| crystal | case | method | remark | log10(θ) at adsorption-desorption equilibrium for the intact molecule, 250 °C, reactions ignored |
|---|---|---|---|---|
| methylated amorphous SiO2 (a model of SiOCH), with 2.8 Si-CH3 and 1.4 OH per nm² | tricarbonyl(cycloheptatriene)molybdenum adsorbed, 1.45 nm² cell, gas at 10 Pa | transition-state theory on HSE06-D3(BJ)//r2SCAN+rVV10 | not checked against measurements; one patch of a glass that a learned potential made; the slab may have a lower form | -6.7 |
| amorphous Si3N4 with 4.3×10¹⁴ cm⁻² NH2 and 4.3×10¹⁴ cm⁻² NH | tricarbonyl(trimethylenemethane)ruthenium adsorbed on a full inhibitor layer of dichlorodimethylsilane (bound by SiMe2Cl2 + H* → SiC2H6Cl* + HCl; 2.6 per nm²), 1.16 nm² cell, gas at 10 Pa | transition-state theory on optB88-vdW//r2SCAN+rVV10 | not checked against measurements; one patch of a glass that a learned potential made; the slab has a lower form; with estimated vibrations | -7.5 |